formula & functional & remark & result \\
\hline
tetragonal cadmium tin arsenide (110) on top of tetragonal AlInAs2(100) [zincblende (110)] & HSE06 hybrid DFT & not checked against measurements & valence offset (film less substrate) 0.24 eV; conduction offset (film less substrate) -0.99 eV \\
I-42d CuAlTe2(001) on I-42d MgGeAs2(001), fit 2 & r2SCAN+rVV10 with HSE06 band edges & not checked against measurements & valence offset (film less substrate) 0.38 eV; conduction offset (film less substrate) 0.98 eV \\
orthorhombic Ba3P4(010) on top of hexagonal lithium peroxide (10-10) & r2SCAN+rVV10 with HSE06 band edges & - & valence offset (film less substrate) 1.13 eV; conduction offset (film less substrate) -2.16 eV \\
tetragonal InGaSb2(100) [zincblende (110)] on top of cubic indium arsenide (110) & r2SCAN+rVV10 with HSE06 band edges & not checked against measurements & valence offset (film less substrate) 0.66 eV; conduction offset (film less substrate) 0.49 eV \\
cubic gallium antimonide (110) on top of chalcopyrite silver gallium telluride (110) & r2SCAN+rVV10 & not checked against measurements & valence offset (film less substrate) 0.42 eV; conduction offset (film less substrate) 0.10 eV \\
monoclinic AlGa3N4(010) [wurtzite (11-20)] on top of tetragonal XeIF7(001) & r2SCAN+rVV10 with HSE06 band edges & - & valence offset (film less substrate) 3.29 eV; conduction offset (film less substrate) 2.33 eV \\
Fd-3m Si(100) on I-42d ZnGeAs2(100), fit 2 & r2SCAN+rVV10 with HSE06 band edges & this method missed its lab check & valence offset (film less substrate) -0.55 eV; conduction offset (film less substrate) -0.45 eV \\
R3m InSe(0001) on Pm-3m CsAu(110) & r2SCAN+rVV10 with HSE06 band edges & - & valence offset (film less substrate) -1.43 eV; conduction offset (film less substrate) -1.38 eV \\
tetragonal zinc tin phosphide (110) on top of cubic lanthanum hafnate (110) & r2SCAN+rVV10 with HSE06 band edges & - & valence offset (film less substrate) 2.66 eV; conduction offset (film less substrate) -1.53 eV \\
tetragonal strontium peroxide (001) on top of monoclinic indium niobate (010) & r2SCAN+rVV10 with HSE06 band edges & - & valence offset (film less substrate) 1.05 eV; conduction offset (film less substrate) 0.89 eV \\
tetragonal HgCdTe2(100) [zincblende (110)] on top of cubic cadmium telluride (110), lattice match 2 & r2SCAN+rVV10 with HSE06 band edges & not checked against measurements & valence offset (film less substrate) 0.22 eV; conduction offset (film less substrate) -0.64 eV \\
F-43m InP(110) on P-4m2 AlInAs2(100) [zincblende (110)], fit 3 & r2SCAN+rVV10 with dielectric-dependent hybrid r2SCAN band edges & this method missed its lab check & valence offset (film less substrate) -0.21 eV; conduction offset (film less substrate) -0.27 eV \\
tetragonal cadmium germanium arsenide (100) on top of h-YInO3(11-20) & r2SCAN+rVV10 with HSE06 band edges & - & valence offset (film less substrate) 2.81 eV; conduction offset (film less substrate) -0.31 eV \\
tetragonal barium titanate (100) on top of tetragonal PZT 50/50 (110) [perovskite (100)] & r2SCAN+rVV10 with HSE06 band edges & - & valence offset (film less substrate) -0.57 eV \\
tetragonal cadmium tin arsenide (110) on top of tetragonal zinc tin arsenide (110) & HSE06 hybrid DFT & not checked against measurements & valence offset (film less substrate) 0.00 eV; conduction offset (film less substrate) -0.47 eV \\
cubic germanium(110) on top of tetragonal zinc tin arsenide (110) & HSE06 hybrid DFT & not checked against measurements & valence offset (film less substrate) 0.43 eV; conduction offset (film less substrate) 0.48 eV \\
I41/a SrZnF4(001) on Fm-3m MgS(100) & r2SCAN+rVV10 with HSE06 band edges & - & valence offset (film less substrate) -2.90 eV; conduction offset (film less substrate) 0.92 eV \\
I-42d AgInTe2(110) on F-43m InSb(110) & r2SCAN+rVV10 with HSE06 band edges & not checked against measurements & valence offset (film less substrate) -0.41 eV; conduction offset (film less substrate) 0.29 eV \\
cubic germanium(110) on top of tetragonal InGaAs2(112) [zincblende (110)], lattice match 3 & HSE06 hybrid DFT & not checked against measurements & valence offset (film less substrate) 0.38 eV; conduction offset (film less substrate) 0.51 eV \\
trigonal platinum disulfide (0001) on top of hexagonal cadmium sulfide (10-10) & r2SCAN+rVV10 with HSE06 band edges & - & valence offset (film less substrate) 0.52 eV; conduction offset (film less substrate) -0.47 eV \\
P63/mmc CaIn2P2(0001) on Cmc21 Cs2S3(110) & r2SCAN+rVV10 with HSE06 band edges & - & valence offset (film less substrate) 1.22 eV; conduction offset (film less substrate) -0.05 eV \\
tetragonal hafnium oxide (001) on top of monoclinic scandium niobate (010) & r2SCAN+rVV10 with HSE06 band edges & - & valence offset (film less substrate) 0.13 eV; conduction offset (film less substrate) 1.30 eV \\
chalcopyrite silver aluminum telluride (110) on top of monoclinic hexaindium heptasulfide (001) & r2SCAN+rVV10 with HSE06 band edges & - & valence offset (film less substrate) 0.06 eV; conduction offset (film less substrate) 1.32 eV \\
orthorhombic AlInN2(100) [wurtzite (11-20)] on top of trigonal lanthanum oxysulfide (01-11) & r2SCAN+rVV10 with HSE06 band edges & - & valence offset (film less substrate) 0.37 eV; conduction offset (film less substrate) -1.20 eV \\